Calculated properties

- FMg₂Se₄V in P2₁/m: r²SCAN+rVV10 formation energy -1.49 eV per atom
- Ni5Fe6TiO16 in P2/m: r2SCAN formation energy -1.71 eV per atom
- HfInS₅Sb in P2₁/m: r²SCAN+rVV10 volume 24.1 Å³ per atom
- CdCu₂S₄Si in I4̄2m, (001) slab: r²SCAN+rVV10 (remark: may be polar) surface energy 1.49 J/m²
- O₆TiZr₂ in P2₁/c: r²SCAN+rVV10 calculated band gap 3.64 eV
- BO₅ScSi in P2₁/c: r2SCAN volume 10.0 Å³ per atom
- CCaFSc in P2/m: r2SCAN volume 17.7 Å³ per atom
- Cr₃Se₂Te in Cmcm, (100) slab: r²SCAN+rVV10 surface energy 0.71 J/m²